compound	symmetry	system	method	volume per atom [Å^3/atom]
MoTe	P6_3/m	no spin	r2SCAN	43.8
PrIF2	P-3m1	-	r2SCAN+rVV10	23.8
Zr2AuGa	Amm2	-	r2SCAN	19.8
MoTi	Pm-3m	-	r2SCAN	15.7
NaCs2As	P6_3/mmc	-	r2SCAN+rVV10	39.0
Cu2Li2SiTe3Se	Cm	-	r2SCAN	23.3
antiperovskite AlLa3N	-	-	r2SCAN	26.5
TiCuS2	R3m	-	optB86b-vdW	16.2
BeSi2B2	P6_3mc	-	r2SCAN	10.7
Ga2BeSiN4	Pna2_1	-	r2SCAN	9.8
SnSi2O6	C2/c	-	r2SCAN	12.1
MnGd15Ca8O32	C2/m	-	r2SCAN	16.2
Sn3HfO8	P2/c	-	r2SCAN	12.0
MgMnAl4Te8	P-4	-	r2SCAN	32.5
2H-tungsten(IV) telluride	-	-	r2SCAN+rVV10	25.7
LiGeSi7	P-43m	-	HSE06	18.7
Al2YLaO6	Pmc2_1	-	r2SCAN	10.6
Hf2SrN3	P-3m1	-	r2SCAN+rVV10	13.2
Ta4P	I422	-	r2SCAN	17.4
Al3LaCaS7	P2_1	-	HSE06	23.7
Ga4Mg8Ag3TlSe16	Imm2	-	HSEsol	25.6
wurtzite beryllium selenide	-	-	r2SCAN+rVV10	17.1
Pt4LaBa	F-43m	-	r2SCAN	20.5
LiSr8Cu3(AsO4)7(SO4)	Pm	-	r2SCAN+U	15.3
TlHf3B5	P-6m2	-	r2SCAN	12.2
BAs3N	P-3	-	r2SCAN	18.3
Ti3ScC3N	R3m	-	r2SCAN	10.5
CoPO2Cl3	P2_1/c	-	r2SCAN+U+rVV10	20.0
ZrHf2Ge3Sb2Te	P4/nmm	-	r2SCAN+rVV10	20.9
NaGeS2	P-1	-	HSE06	25.3
AuPt3	P-3m1	-	r2SCAN	15.8
Zn20Mg3PbO24	R3	-	HSE06	12.2